Calculated properties

HSE06 predicts that In on the Ge site (InGe) (4-fold site) in Ge3 La2 Sn1 Zn4 in C222, orthorhombic (1 in 9) (remark: doubtful: it includes the strain energy of another functional's geometry) has a substitution energy E$_{sub}$ of -0.16 eV. r²SCAN+D3(BJ) predicts that Cu on the Cd site (CuCd) (site 2 of 2) in ordered Cd$_{0.4}$Zn$_{0.6}$Te in Cm, monoclinic (1 in 6) has a substitution energy E$_{sub}$ of 1.37 eV. AM05 predicts that S on the O site (SO) (site 4 of 4) in Ba2 O7 Si2 Zn1 in C2/c, monoclinic (1 in 14) (remark: doubtful: it includes the strain energy of another functional's geometry) has a substitution energy E$_{sub}$ of 3.26 eV. r2SCAN predicts that F on the O site (FO) (site 1 of 3) in keatite (SiO$_2$) (1 in 24) has a substitution energy E$_{sub}$ of 2.56 eV. PBEsol gives In on the Si site (InSi) in stannite Cu$_2$HgSiTe$_4$ (1 in 5) (remark: doubtful) a substitution energy E$_{sub}$ of -0.51 eV. AM05 predicts that Cl on the Se site (Cl$_\text{Se}$) in Au3 Se4 V1 in P$\bar{4}$3m, cubic (1 in 16) (remark: doubtful: it includes the strain energy of another functional's geometry) has a substitution energy E$_{sub}$ of -0.02 eV. PBEsol gives Cd on the Cu site (CdCu) in Cu1 F6 Y1 in R$\bar{3}$, rhombohedral (1 in 4) a substitution energy E$_{sub}$ of -0.17 eV. PBEsol gives S on the O site (SO) in Co1 Nb1 O6 Sr2 in Fm$\bar{3}$m, cubic (1 in 24) a substitution energy E$_{sub}$ of 4.14 eV. HSE06 predicts that Al on the Fe site (Al$_\text{Fe}$) in Fe1 V3 in Pm$\bar{3}$n, cubic (1 in 8) has a substitution energy E$_{sub}$ of -1.43 eV. r2SCAN gives Pt on the Ni site (PtNi) in Fe1 Ir1 Nb1 Ni1 in Pmmm, orthorhombic (1 in 8) a substitution energy E$_{sub}$ of -0.58 eV. BEEF-vdW gives Ge on the As site (GeAs) (next to 2 Ga and 2 In) in As3 Ga1 In3 Sb1 in Pmm2, orthorhombic (1 in 12) (remark: doubtful) a substitution energy E$_{sub}$ of 0.89 eV. r2SCAN predicts that F on the N site (FN) (site 2 of 2) in Mo1 N6 Sc5 in C2/m, monoclinic (1 in 18) has a substitution energy E$_{sub}$ of -1.79 eV. LDA predicts that Sn substituting for In in InGa5S6 in P3m1 (1 in 4) (remark: doubtful: it includes the strain energy of another functional's geometry) has a substitution energy E$_{sub}$ of 1.44 eV. r2SCAN predicts that Pt on the Ni site (Pt$_\text{Ni}$) (site 2 of 2) in kagome-staircase Ni$_3$V$_2$O$_8$ (1 in 6) has a substitution energy E$_{sub}$ of 3.70 eV. PBEsol gives Ge on the In site (GeIn) in In1 O4 P1 in I4$_1$/amd, tetragonal (1 in 6) (remark: doubtful) a substitution energy E$_{sub}$ of 2.39 eV. r2SCAN predicts that Pd on the Ir site (PdIr) in Al3 Hf2 Ir1 in P6$_3$/mmc, hexagonal (1 in 6) has a substitution energy E$_{sub}$ of 0.66 eV. MS1 gives Bi on the Ti site (BiTi) in Ti$_2$AlC MAX phase in P6$_3$/mmc, hexagonal (1 in 16) (remark: doubtful: it includes the strain energy of another functional's geometry) a substitution energy E$_{sub}$ of 5.24 eV. r2SCAN gives S on the Te site (STe) in Al1 Cu1 Se1 Te1 in Cc, monoclinic (1 in 10) a substitution energy E$_{sub}$ of -0.91 eV. r2SCAN predicts that Bi substituting for Sn (site 1 of 2) in Ge3Sn2SiN8 in Pm (1 in 4) has a substitution energy E$_{sub}$ of 3.43 eV. PBEsol predicts that Y on the Yb site (YYb) in Cu4 Pd1 Yb1 in F$\bar{4}$3m, cubic (1 in 4) has a substitution energy E$_{sub}$ of -0.45 eV. HSE06 predicts that a Mn substitutional on Y in β-yttrium pyrosilicate (1 in 6) has a substitution energy E$_{sub}$ of 5.91 eV. HSE06+D3(BJ) gives S substituting for Se (site 3 of 5) in Hf2Zr3Se10 in P-1 (1 in 20) (remark: doubtful: it includes the strain energy of another functional's geometry) a substitution energy E$_{sub}$ of -0.46 eV. r²SCAN+rVV10 gives In substituting for Ge in SnGe2As4 in P-42m (1 in 8) (remark: doubtful) a substitution energy E$_{sub}$ of -0.02 eV. r²SCAN+rVV10 gives Sr substituting for K in KFeF3 in Pm-3m (1 in 8) (remark: doubtful: the cells may be in different spin or electronic states, so their differences needn't come from the stated change) a substitution energy E$_{sub}$ of -2.60 eV. r²SCAN+D3(BJ) gives Ga on the Si site (GaSi) (site 1 of 4) in C3 Si2 Ti1 in Cm, monoclinic (1 in 16) a substitution energy E$_{sub}$ of 2.37 eV. PBEsol gives Se substituting for Nb in fergusonite LaNbO4 in C2/c (1 in 4) a substitution energy E$_{sub}$ of 8.04 eV. MACE-MPA-0 (machine-learned potential) gives P on the Te site (PTe) (site 1 of 2) in Sn5 Te6 in C2/m, monoclinic (1 in 18) a substitution energy E$_{sub}$ of 1.02 eV. r²SCAN+D3(BJ)-ATM gives Pd on the Ge site (PdGe) in stannite Cu$_2$CdGeSe$_4$ (1 in 5) a substitution energy E$_{sub}$ of 1.26 eV. PBEsol predicts that Ni on the Pt site (NiPt) (next to 2 Ga and 10 Pt) in Ga1 Pt8 in I4/mmm, tetragonal (1 in 24) has a substitution energy E$_{sub}$ of -0.16 eV. r²SCAN+D3(BJ)-ATM gives S on the As site (SAs) (8-fold site) in As5 Nb4 Rh5 in I$\bar{4}$, tetragonal (1 in 15) a substitution energy E$_{sub}$ of 0.47 eV. optPBE-vdW predicts that Ag substituting for Zn (next to 3 In and 6 Sc) in ScZnIn in P31m (1 in 9) (remark: doubtful: it includes the strain energy of another functional's geometry) has a substitution energy E$_{sub}$ of 0.01 eV. r2SCAN gives Cs on the Ba site (CsBa) in Ag1 Au3 Ba2 Ga4 in C222, orthorhombic (1 in 6) a substitution energy E$_{sub}$ of 2.15 eV.